When the Σ5 (670)/(9-20)[001] asymmetric tilt grain boundary in fcc Rh is calculated with r2SCAN (remark: this method missed its lab check), the grain boundary energy is 1.593 J/m² and the excess volume per unit area is 0.38 angstrom.
We ran RPBE on the asymmetric 61.9° grain boundary (1 -5 5)/(-7 -1 1) (Σ17) in A15 Mo3Si (remark: not checked against measurements) and found that its grain boundary energy is 1.62 J/m².